O₆Pb₂ScTa (P4/mbm), uniaxial [100] strain of -3% / HSE06 hybrid DFT / unit-cell edge length c: 8.293 angstrom / mass per unit volume: 9.265 g cm⁻³ / average nearest-neighbor distance: 2.090 angstrom / shortest bond length from O to its first coordination sphere: 1.985 angstrom / longest center-to-vertex distance in the O coordination polyhedron: 2.162 angstrom / strain averaged over the two transverse directions: 0.896 %
AlB₂ (P6/mmm), uniaxial [1-100] strain of -2% / r2SCAN meta-GGA / unit-cell edge length c: 3.268 angstrom / mass per unit volume: 3.234 g cm⁻³ / average nearest-neighbor distance: 1.917 angstrom / shortest bond length from B to its first coordination sphere: 1.699 angstrom / longest center-to-vertex distance in the B coordination polyhedron: 1.722 angstrom / strain averaged over the two transverse directions: 0.184 %; vs measured: unstrained AlB2 (P6/mmm): a = 3.005, c = 3.253 Å; unstrained AlB2 (hexagonal, P6/mmm): density 3.19 g/cm³ (X-ray)
Br₆NaRh (R-3) / r2SCAN meta-GGA (remark: doubtful) / unit-cell edge length c: 16.98 angstrom
Mg₃NbO₄ (Cmmm) / r2SCAN meta-GGA (remark: doubtful: the cells may be in different spin or electronic states, so their differences needn't come from the stated change) / unit-cell edge length c: 2.895 angstrom
La₃Lu₂O₉Y (P3m1), (10-10) in-plane biaxial strain of -3% / r2SCAN meta-GGA / unit-cell edge length c: 17.29 angstrom / mass per unit volume: 7.656 g cm⁻³ / average nearest-neighbor distance: 2.291 angstrom / shortest bond length from Lu to its first coordination sphere: 2.147 angstrom / longest center-to-vertex distance in the Lu coordination polyhedron: 2.260 angstrom / strain perpendicular to the (10-10) plane: 4.606 %
HfInPd₂ (P4/mmm), uniaxial [100] strain of -1.5% / r2SCAN meta-GGA / unit-cell edge length c: 6.418 angstrom / mass per unit volume: 11.64 g cm⁻³ / average nearest-neighbor distance: 2.827 angstrom / shortest bond length from In to its first coordination sphere: 2.943 angstrom / longest center-to-vertex distance in the In coordination polyhedron: 3.393 angstrom / strain averaged over the two transverse directions: 0.615 %
Ba3Be3As2PH3 (R3), +1.6% biaxial strain in the (10-10) plane / HSE06 hybrid DFT / unit-cell edge length c: 15.17 angstrom / mass per unit volume: 4.701 g cm⁻³ / average nearest-neighbor distance: 1.944 angstrom / shortest bond length from H to its first coordination sphere: 1.460 angstrom / longest center-to-vertex distance in the H coordination polyhedron: 1.460 angstrom / strain perpendicular to the (10-10) plane: -0.726 %
Ag₂CdGeTe₄ (I-42m), uniaxial [100] strain of -4.5% / r2SCAN meta-GGA / unit-cell edge length c: 12.98 angstrom / mass per unit volume: 5.918 g cm⁻³ / average nearest-neighbor distance: 2.688 angstrom / shortest bond length from Te to its first coordination sphere: 2.624 angstrom / longest center-to-vertex distance in the Te coordination polyhedron: 2.863 angstrom / strain averaged over the two transverse directions: 1.909 %
Al₄In₂P₅Sb (P3m1), (10-10) in-plane biaxial strain of +1% / HSE06 hybrid DFT / unit-cell edge length c: 20.07 angstrom / mass per unit volume: 3.570 g cm⁻³ / average nearest-neighbor distance: 2.432 angstrom / shortest bond length from P to its first coordination sphere: 2.370 angstrom / longest center-to-vertex distance in the P coordination polyhedron: 2.559 angstrom / strain perpendicular to the (10-10) plane: -0.668 %
ordered Cd₀.₂₅Hg₀.₇₅Te (I-42m), (100) in-plane biaxial strain of -1% / r2SCAN meta-GGA / unit-cell edge length c: 13.01 angstrom / mass per unit volume: 7.217 g cm⁻³ / average nearest-neighbor distance: 2.837 angstrom / shortest bond length from Hg to its first coordination sphere: 2.840 angstrom / longest center-to-vertex distance in the Hg coordination polyhedron: 2.842 angstrom / strain perpendicular to the (100) plane: 1.383 %
Ag₃AlGa₂S₆ (P31c), uniaxial [11-20] strain of +2.4% / r2SCAN meta-GGA / unit-cell edge length c: 13.64 angstrom / mass per unit volume: 5.012 g cm⁻³ / average nearest-neighbor distance: 2.412 angstrom / shortest bond length from Ag to its first coordination sphere: 2.416 angstrom / longest center-to-vertex distance in the Ag coordination polyhedron: 2.784 angstrom / strain averaged over the two transverse directions: -0.724 %
S₃Sb₄ (R-3m) / r2SCAN+rVV10 (remark: doubtful: two programs disagree under rev-vdW-DF2) / unit-cell edge length c: 39.66 angstrom